Simulation summary

Task: estimate the r2SCAN+rVV10 result for CuIn (P63/mmc).
Answer: spin polarization P of the electric current (P < 0 for minority spin) 0.00 %, root-mean-square Fermi speed ⟨v_F²⟩^(1/2) 11.50 10⁵ m/s, minimum directional plasma frequency 8.98 eV, ρ × λ 7.4 10⁻¹⁶ Ω m², resistivity–mean free path product along the most favorable axis 6.8 10⁻¹⁶ Ω m² and resistivity × electron MFP, worst axis 7.7 10⁻¹⁶ Ω m²

Task: estimate the r2SCAN+rVV10 result for Ba3LaZr2Ti2N8 (Pm, monoclinic).
Answer: B0 126 GPa

Task: estimate the a learned potential, on a structure that the potential relaxed and DFT didn't result for Hg4TaF6 (P-1, triclinic).
Answer: equilibrium volume V0 from ML force field relaxation only (no DFT relaxation) 20.02 A^3/atom, formation energy from a machine-learning potential on its own relaxed structure without DFT relaxation -2.074 eV per atom and ML-potential decomposition energy (negative if stable, structure relaxed by the potential and not by DFT) 23 meV per atom

Task: estimate the rev-vdW-DF2 result for MoP2S2 (P3m1).
Answer: calculated density 3.86 g/cm3 and E_compound − E_competing phases 25 meV per atom

Task: estimate the phonons alone in r2SCAN, at 300 K result for Nb5TcNi2B6 (Cm) (spin-orbit: if heavy).
Answer: phonon-limited electrical resistivity at 300 K (r2SCAN, including any spin-orbit correction) 41.65 μΩ cm and electron λ_mfp (300 K, r2SCAN, any SOC correction applied) 4.9 nm

Q: What does r²SCAN give for the (10-1) surface of Ac2Ge2O7 (P21/c)?
A: The IP is 5.1 eV.

Q: What does r²SCAN give for BaTa4O8 (P-6m2, hexagonal) (remark: the magnetic order is undecided)?
A: The largest atom-resolved magnetic moment is 0.07 μ_B, the μ0M is 0.04 T and the magnitude of the spin polarization at the Fermi level is 43 %.

Task: estimate the r2SCAN+rVV10 result for GeSiS3 (P21/c, monoclinic).
Answer: formation energy per atom -0.5 eV per atom

Q: What does r2SCAN's bands fitted to HSE06's (with spin-orbit coupling) give for BaCeAs2 (R-3m, rhombohedral) (temperature: 600, bands: hse06, doping: 21)?
A: The band gap Eg used in the calculation (HSE06 including spin–orbit interaction, overlap counted as negative) is 0.92 eV.

Task: estimate the Boltzmann equation in r2SCAN result for KNaS (Pnma, orthorhombic).
Answer: wave-like tunneling fraction of the lattice thermal conductivity at 300 K from the Boltzmann transport equation with r2SCAN 12.00 %, max-to-min anisotropy ratio of the phonon thermal conductivity at 300 K from r²SCAN BTE calculations 1.27, r2SCAN BTE phonon thermal conductivity κph in the direction of poorest heat conduction at 300 K 1.86 W/(m·K), mean phonon Γ/ω at 300 K (r2SCAN BTE) 3.10 % and r2SCAN direction-averaged lattice thermal conductivity κL at 300 K 2.04 W/(m·K)

Task: estimate the r²SCAN result for a (116) slab of PbTh2O2 (I4/mmm, tetragonal).
Answer: work function Φ 3.0 eV

Task: estimate the r²SCAN result for the (001) surface of RuPtAl2 (P4/mmm).
Answer: surface formation energy 2.3 J/m^2

Task: estimate the r²SCAN result for Nb6C5H (C2/m, monoclinic).
Answer: calculated density 7.64 g/cm3, E_compound − E_competing phases 8 meV per atom, crystal binding energy relative to isolated atoms 7.23 eV per atom and electronic DOS g(EF) 0.35 per eV per atom

Task: estimate the Meep, on r2SCAN with the gap of G₀W₀@r2SCAN result for ScHf2IrPt2SnBiSb (Imm2, orthorhombic) (gap: G0W0, wavelength: 365, period: 100, width: 30, height: 150).
Answer: extinction ratio of the wire-grid polariser at a wavelength of 365 nm 47.9 dB and transmittance of the wire-grid polariser at a wavelength of 365 nm 60 %

Task: estimate the r2SCAN's bands fitted to HSE06's (with spin-orbit coupling) result for LiCuSc2O2Se2 (P-4m2) (temperature: 600, bands: hse06, doping: 21).
Answer: band gap Eg used in the calculation (HSE06 including spin–orbit interaction, overlap counted as negative) 2.33 eV

Q: What does HSE06 give for TiWO5 (Amm2, orthorhombic) (no spin)?
A: The formation energy per atom is -2.5 eV per atom.

Q: What does r²SCAN give for Y2AuH4 (I4/mmm, tetragonal)?
A: The calculated Eg is 0.0 eV.

Q: What does r²SCAN give for TiRuSi (Pnma, orthorhombic)?
A: The magnetic moment is 0.0 μB/atom.

Q: What does r²SCAN give for a (110) slab of AlReO4 (I-4m2, tetragonal)?
A: The surface formation energy is 1.0 J/m^2.

Q: What does HSE06 give for tungsten diarsenide (WAs2) (C2/m, monoclinic) (no spin)?
A: The volume is 17 A^3/atom.

Q: What does Boltzmann transport with scattering in proportion to the density of states (r2SCAN's bands fitted to HSE06's, with spin-orbit coupling) give for tetraphosphorus triselenide (P4Se3) (R3m, rhombohedral) (temperature: 600, bands: hse06, doping: 21)?
A: The thermopower at 600 K for electron doping of 10²¹ cm⁻³ in the DOS scattering model is -13 μV/K and the S (p-type, 10²¹ cm⁻³, 600 K, 1/τ ∝ DOS) is 105 μV/K.

Task: estimate the r²SCAN result for a (120) slab of CoNiBe2 (Pmc21, orthorhombic).
Answer: surface formation energy 2.5 J/m^2

Q: What does HSE06 give for Sr2Bi2O5 (Pnma, orthorhombic)?
A: The magnetic moment is 0.0 μB/atom.

Q: What does r²SCAN give for LiNiGaAl (F-43m, cubic) (spin-orbit: if heavy)?
A: The 300 K resistivity of 8-nm-wide square nanowires from r2SCAN, corrected for spin-orbit interaction where applicable is 15.6 μΩ cm.

Task: estimate the r2SCAN+rVV10 result for a (103) slab of Y3SbTe2 (Immm, orthorhombic).
Answer: work function Φ 3.2 eV

Task: estimate the a learned potential, on a structure that the potential relaxed and DFT didn't result for Li4B5C3 (P-6m2).
Answer: equilibrium volume V0 from ML force field relaxation only (no DFT relaxation) 7.87 A^3/atom, formation energy from a machine-learning potential on its own relaxed structure without DFT relaxation -0.284 eV per atom and ML-potential decomposition energy (negative if stable, structure relaxed by the potential and not by DFT) 127 meV per atom

Q: What does HSE06 give for Li2PbMg3O6 (C2/m, monoclinic)?
A: The calculated minimum direct band gap is 3.75 eV.

Task: estimate the r²SCAN result for a (001) slab of Cs6TlGaSb4 (Cm, monoclinic).
Answer: surface formation energy 0.1 J/m^2

Task: estimate the r²SCAN result for LaCuSi2 (Cmcm, orthorhombic).
Answer: volume 19 A^3/atom

Q: What does r2SCANh give for ordered Ge0.875Si0.125 (P63mc, hexagonal)?
A: The calculated minimum direct band gap is 0.65 eV, the calculated density is 5.01 g/cm3 and the E_compound − E_competing phases is 19 meV per atom.

Q: What does AMSET without the carriers' screening of phonons (r2SCAN's bands fitted to HSE06's, with spin-orbit coupling) give for ordered Mg0.75Cd0.25Sb2 (P1, triclinic)?
A: The Seebeck coefficient calculated with AMSET at 600 K and a hole concentration of 10¹⁹ cm⁻³ is 437 μV/K and the hole POP scattering rate at 600 K (undoped crystal) is 56.3 per ps.

Task: estimate the r2SCAN+U result for Cu2O (C2/m).
Answer: shear elastic modulus 7 GPa and elastic modulus (E) 20 GPa
In the lab, Cu2O (Cu2O type, Pn-3m) shows a shear modulus of 10.35 GPa (Hill average from single-crystal elastic constants, ultrasonic pulse). In the lab, Cu2O (cuprite, Pn-3m) shows a Young's modulus of 30.12 GPa.